[transition-state theory on RPBE with r2SCAN+rVV10's prefactor] Cu adatom on Cu(110), ε_biax = +1.5% (remark: not checked against measurements): rate per path of hopping in the second easiest direction (25 °C) = 1.2e-05 s⁻¹, rate per path of hopping in the second easiest direction (100 °C) = 0.039 s⁻¹, rate per path of hopping in the second easiest direction (250 °C) = 380 s⁻¹, rate per path of hopping in the second easiest direction (400 °C) = 63000 s⁻¹
[transition-state theory on r2SCAN+rVV10] Ir/GaN(10-10) (single adatom, bare surface) (remark: this method missed its lab check on barriers; assumes that the spin changes freely along the path): rate per path of hopping in the second easiest direction (25 °C) = 1.4e-13 s⁻¹, rate per path of hopping in the second easiest direction (100 °C) = 1.8e-08 s⁻¹, rate per path of hopping in the second easiest direction (250 °C) = 0.012 s⁻¹, rate per path of hopping in the second easiest direction (400 °C) = 20 s⁻¹
[transition-state theory on rev-vdW-DF2] H/β-Mo2N(001) (single adatom, clean surface) (remark: the same calculation in r2SCAN+rVV10 missed its lab check on barriers): rate per path of hopping in the second easiest direction (25 °C) = 7.4e+06 s⁻¹, rate per path of hopping in the second easiest direction (100 °C) = 1.4e+08 s⁻¹, rate per path of hopping in the second easiest direction (250 °C) = 3.9e+09 s⁻¹, rate per path of hopping in the second easiest direction (400 °C) = 2.5e+10 s⁻¹
[transition-state theory on RPBE with r2SCAN+rVV10's prefactor] single molybdenum atom on the (110) face of silver (remark: the same calculation in r2SCAN+rVV10 missed its lab check on barriers; the adatom is metastable, as it's lower once it enters or rearranges the surface): rate per path of hopping in the second easiest direction (25 °C) = 0.00020 s⁻¹, rate per path of hopping in the second easiest direction (100 °C) = 0.36 s⁻¹, rate per path of hopping in the second easiest direction (250 °C) = 1900 s⁻¹, rate per path of hopping in the second easiest direction (400 °C) = 210000 s⁻¹
[transition-state theory on RPBE with r2SCAN+rVV10's prefactor] adsorbed Cu monomer on the half-monolayer (2×1) phase of O on W(110) (O in threefold hollow sites) (remark: the same calculation in r2SCAN+rVV10 missed its lab check on barriers): rate per path of hopping in the second easiest direction (25 °C) = 2.4e-16 s⁻¹, rate per path of hopping in the second easiest direction (100 °C) = 9.4e-11 s⁻¹, rate per path of hopping in the second easiest direction (250 °C) = 0.00022 s⁻¹, rate per path of hopping in the second easiest direction (400 °C) = 0.76 s⁻¹
[transition-state theory on HSE06//r2SCAN+rVV10 with r2SCAN+rVV10's prefactor] single Rh adatom on bare wurtzite ZnO(10-10) (remark: the same calculation in r2SCAN+rVV10 missed its lab check on barriers): rate per path of hopping in the second easiest direction (25 °C) = 0.00038 s⁻¹, rate per path of hopping in the second easiest direction (100 °C) = 0.57 s⁻¹, rate per path of hopping in the second easiest direction (250 °C) = 2300 s⁻¹, rate per path of hopping in the second easiest direction (400 °C) = 230000 s⁻¹
[transition-state theory on PBEsol with r2SCAN+rVV10's prefactor] single Si adatom on bare Si(100), with buckled dimers (p(2×2)) (remark: the same calculation in r2SCAN+rVV10 missed its lab check on barriers; probably depends on the cell's size): rate per path of hopping in the second easiest direction (25 °C) = 1.1e-06 s⁻¹, rate per path of hopping in the second easiest direction (100 °C) = 0.0078 s⁻¹, rate per path of hopping in the second easiest direction (250 °C) = 200 s⁻¹, rate per path of hopping in the second easiest direction (400 °C) = 56000 s⁻¹
[transition-state theory on r2SCAN+rVV10] Mo/NiAl(110) (single adatom, bare surface) (remark: this method missed its lab check on barriers; functionals disagree on its spin): rate per path of hopping in the second easiest direction (25 °C) = 430000 s⁻¹, rate per path of hopping in the second easiest direction (100 °C) = 9e+06 s⁻¹, rate per path of hopping in the second easiest direction (250 °C) = 2.9e+08 s⁻¹, rate per path of hopping in the second easiest direction (400 °C) = 2e+09 s⁻¹
[transition-state theory on RPBE with PBEsol's prefactor] single cobalt atom on the (100) face of molybdenum (remark: the same calculation in r2SCAN+rVV10 missed its lab check on barriers; the program warned about an electronic state; functionals disagree on its spin): rate per path of hopping in the second easiest direction (25 °C) = 3.1e-05 s⁻¹, rate per path of hopping in the second easiest direction (100 °C) = 0.085 s⁻¹, rate per path of hopping in the second easiest direction (250 °C) = 720 s⁻¹, rate per path of hopping in the second easiest direction (400 °C) = 110000 s⁻¹
[transition-state theory on PBEsol with r2SCAN+rVV10's prefactor] Ir/AlN(10-10) (single adatom, bare surface) (remark: the same calculation in r2SCAN+rVV10 missed its lab check on barriers; assumes that the spin changes freely along the path): rate per path of hopping in the second easiest direction (25 °C) = 2.6e-19 s⁻¹, rate per path of hopping in the second easiest direction (100 °C) = 4.9e-13 s⁻¹, rate per path of hopping in the second easiest direction (250 °C) = 6.8e-06 s⁻¹, rate per path of hopping in the second easiest direction (400 °C) = 0.062 s⁻¹